Within PET-OMAD-S (machine-learned potential), Zr4Ta4Al3Ga [Amm2] is found to have an isotropic shear modulus μ (Hill approximation) of 44.42 GPa, a VRH-averaged elastic modulus E of 119.5 GPa, an isotropic Poisson ratio (VRH) of 0.345, a speed of sound (longitudinal, polycrystalline) of 4.554 km s⁻¹, a S-wave velocity of the polycrystalline material of 2.217 km s⁻¹ and a Θ_D (elastic) of 278.0 K.
Within PET-OMat-S (machine-learned potential), PbGe5Si2 [P3m1] is found to have an isotropic shear modulus μ (Hill approximation) of 29.60 GPa, a VRH-averaged elastic modulus E of 74.89 GPa, a second-order elastic constant C11 of 92.52 GPa, a second-order elastic constant C12 of 28.93 GPa, a second-order elastic constant C13 of 34.33 GPa and a second-order elastic constant C33 of 98.64 GPa.
In2SbAs [P-4m2] was studied in DFT (PBEsol), where its isotropic shear modulus μ (Hill approximation) equals 22.38 GPa, its VRH-averaged elastic modulus E equals 58.21 GPa, its second-order elastic constant C11 equals 82.74 GPa, its second-order elastic constant C12 equals 25.04 GPa, its second-order elastic constant C13 equals 38.61 GPa and its second-order elastic constant C33 equals 67.45 GPa.
Within PET-OMAD-S (machine-learned potential), InNbO4 [C2/m] is found to have an isotropic shear modulus μ (Hill approximation) of 41.31 GPa, a VRH-averaged elastic modulus E of 113.8 GPa, a Γ-point frequency of the computational cell's topmost phonon branch of 874.4 cm^-1, an isotropic Poisson ratio (VRH) of 0.378, a speed of sound (longitudinal, polycrystalline) of 6.319 km s⁻¹ and a S-wave velocity of the polycrystalline material of 2.801 km s⁻¹.
Within DFT (LDA), Al4NAs2P [I-4] is found to have an isotropic shear modulus μ (Hill approximation) of 54.29 GPa, a VRH-averaged elastic modulus E of 137.8 GPa, a second-order elastic constant C11 of 148.9 GPa, a second-order elastic constant C12 of 74.68 GPa and a second-order elastic constant C13 of 76.48 GPa.
Cs2AgF5 [P4/mmm] was studied in hybrid DFT (HSE06), where its isotropic shear modulus μ (Hill approximation) equals 7.48 GPa, its VRH-averaged elastic modulus E equals 19.48 GPa, its second-order elastic constant C11 equals 29.13 GPa, its second-order elastic constant C12 equals 4.87 GPa, its second-order elastic constant C13 equals 9.02 GPa and its second-order elastic constant C33 equals 49.25 GPa.
Hf2CP [P63/mmc] was studied in MACE-MPA-0 (machine-learned potential), where its isotropic shear modulus μ (Hill approximation) equals 111.4 GPa, its VRH-averaged elastic modulus E equals 278.5 GPa, its second-order elastic constant C11 equals 303.3 GPa, its second-order elastic constant C12 equals 111.0 GPa, its second-order elastic constant C13 equals 125.0 GPa and its second-order elastic constant C33 equals 344.7 GPa.
Within PET-OMat-S (machine-learned potential), Sc4Zr2Pd5Pt [C2/m] is found to have an isotropic shear modulus μ (Hill approximation) of 36.47 GPa, a VRH-averaged elastic modulus E of 99.06 GPa, a Γ-point frequency of the computational cell's topmost phonon branch of 215.2 cm^-1, an isotropic Poisson ratio (VRH) of 0.358, a speed of sound (longitudinal, polycrystalline) of 4.575 km s⁻¹ and a S-wave velocity of the polycrystalline material of 2.150 km s⁻¹.
Ta2Zr4C3 [P3m1] was studied in SevenNet-0 (machine-learned potential), where its isotropic shear modulus μ (Hill approximation) equals 53.61 GPa, its VRH-averaged elastic modulus E equals 145.0 GPa, its second-order elastic constant C11 equals 270.6 GPa, its second-order elastic constant C12 equals 106.8 GPa, its second-order elastic constant C13 equals 119.8 GPa and its second-order elastic constant C33 equals 243.0 GPa.
Within hybrid DFT (HSE06), NbV3O10 [P1] is found to have an isotropic shear modulus μ (Hill approximation) of 8.60 GPa, a VRH-averaged elastic modulus E of 21.70 GPa, a Γ-point frequency of the computational cell's topmost phonon branch of 1128 cm^-1, an energy of mixing ΔE_mix (reference states: V2O5 and Nb2O5, both in space group Cc) of 18.31 meV per atom, an isotropic Poisson ratio (VRH) of 0.262 and a speed of sound (longitudinal, polycrystalline) of 3.236 km s⁻¹.
Within MACE-MPA-0 (machine-learned potential), AgAlTe2 [P42/m] is found to have an isotropic shear modulus μ (Hill approximation) of 4.67 GPa, a VRH-averaged elastic modulus E of 12.10 GPa, a second-order elastic constant C11 of 19.44 GPa, a second-order elastic constant C12 of 5.04 GPa, a second-order elastic constant C13 of 3.56 GPa and a second-order elastic constant C33 of 26.23 GPa.
Within GFN1-xTB (tight binding), In4AlP5 [I-4m2] is found to have an isotropic shear modulus μ (Hill approximation) of 26.57 GPa, a VRH-averaged elastic modulus E of 70.68 GPa, a second-order elastic constant C11 of 111.0 GPa, a second-order elastic constant C12 of 41.55 GPa, a second-order elastic constant C13 of 57.58 GPa and a second-order elastic constant C33 of 88.29 GPa.
Within SevenNet-0 (machine-learned potential), K2PbZrTe4 [P2/m] is found to have an isotropic shear modulus μ (Hill approximation) of 8.86 GPa, a VRH-averaged elastic modulus E of 23.33 GPa, an isotropic Poisson ratio (VRH) of 0.316, a speed of sound (longitudinal, polycrystalline) of 2.545 km s⁻¹, a S-wave velocity of the polycrystalline material of 1.321 km s⁻¹ and a Θ_D (elastic) of 133.0 K.
Within hybrid DFT (HSE06), Cd2Pt3Si [R-3m] is found to have an isotropic shear modulus μ (Hill approximation) of 61.91 GPa, a VRH-averaged elastic modulus E of 165.7 GPa, a second-order elastic constant C11 of 263.6 GPa, a second-order elastic constant C12 of 115.8 GPa, a second-order elastic constant C13 of 116.0 GPa and a second-order elastic constant C33 of 322.5 GPa.
Ag2HgGeTe2Se2 [C2] was studied in DFT (PBEsol), where its isotropic shear modulus μ (Hill approximation) equals 13.78 GPa, its VRH-averaged elastic modulus E equals 37.38 GPa, its Γ-point frequency of the computational cell's topmost phonon branch equals 249.5 cm^-1, its isotropic Poisson ratio (VRH) equals 0.356, its speed of sound (longitudinal, polycrystalline) equals 3.050 km s⁻¹ and its S-wave velocity of the polycrystalline material equals 1.443 km s⁻¹.
Sb2OSe2 [C2/m] was studied in rVV10, where its isotropic shear modulus μ (Hill approximation) equals 15.72 GPa, its VRH-averaged elastic modulus E equals 39.91 GPa and its isotropic Poisson ratio (VRH) equals 0.270.
Within PET-OMat-S (machine-learned potential), YPd4Ag [F-43m] is found to have an isotropic shear modulus μ (Hill approximation) of 45.30 GPa, a VRH-averaged elastic modulus E of 120.9 GPa, a second-order elastic constant C11 of 169.3 GPa, a second-order elastic constant C12 of 98.53 GPa, a second-order elastic constant C44 of 53.43 GPa and an isotropic Poisson ratio (VRH) of 0.335.
Ba3MgO4 [Cmmm] was studied in MACE-MPA-0 (machine-learned potential), where its isotropic shear modulus μ (Hill approximation) equals 30.60 GPa, its VRH-averaged elastic modulus E equals 77.61 GPa, its isotropic Poisson ratio (VRH) equals 0.268, its speed of sound (longitudinal, polycrystalline) equals 4.257 km s⁻¹, its S-wave velocity of the polycrystalline material equals 2.396 km s⁻¹ and its Θ_D (elastic) equals 295.0 K.
Within PET-OMAD-S (machine-learned potential), RuWCN [Pmn2_1] (remark: doubtful: the cell is unstable against strain in DFT) is found to have an isotropic shear modulus μ (Hill approximation) of 94.25 GPa, a VRH-averaged elastic modulus E of 256.3 GPa, an isotropic Poisson ratio (VRH) of 0.359, a speed of sound (longitudinal, polycrystalline) of 5.816 km s⁻¹, a S-wave velocity of the polycrystalline material of 2.724 km s⁻¹ and a Θ_D (elastic) of 421.5 K.
Within PET-OMat-S (machine-learned potential), Ga4NPSbAs [I-4] is found to have an isotropic shear modulus μ (Hill approximation) of 47.47 GPa, a VRH-averaged elastic modulus E of 117.6 GPa, a second-order elastic constant C11 of 123.0 GPa, a second-order elastic constant C12 of 49.71 GPa, a second-order elastic constant C13 of 54.39 GPa and a second-order elastic constant C33 of 111.2 GPa.
GeAlSbSe [P3m1] was studied in BEEF-vdW, where its isotropic shear modulus μ (Hill approximation) equals 10.87 GPa, its VRH-averaged elastic modulus E equals 27.09 GPa, its second-order elastic constant C11 equals 76.30 GPa, its second-order elastic constant C12 equals 16.51 GPa and its second-order elastic constant C13 equals 4.34 GPa.
Within hybrid DFT (HSE06), CaPd2P4 [I4/mmm] is found to have an isotropic shear modulus μ (Hill approximation) of 31.36 GPa, a VRH-averaged elastic modulus E of 85.35 GPa, a second-order elastic constant C11 of 200.3 GPa, a second-order elastic constant C12 of 42.90 GPa, a second-order elastic constant C13 of 64.10 GPa and a second-order elastic constant C33 of 176.8 GPa.
Within PET-OMAD-S (machine-learned potential), Ga4SnSb2Se [I-42m] is found to have an isotropic shear modulus μ (Hill approximation) of 24.91 GPa, a VRH-averaged elastic modulus E of 63.44 GPa, a second-order elastic constant C11 of 69.33 GPa, a second-order elastic constant C12 of 36.80 GPa, a second-order elastic constant C13 of 35.03 GPa and a second-order elastic constant C33 of 67.23 GPa.
Within DFT (PBEsol), LiNaGeF6 [P312] is found to have an isotropic shear modulus μ (Hill approximation) of 18.77 GPa, a VRH-averaged elastic modulus E of 47.53 GPa, a second-order elastic constant C11 of 72.86 GPa, a second-order elastic constant C12 of 27.62 GPa and a second-order elastic constant C13 of 18.36 GPa.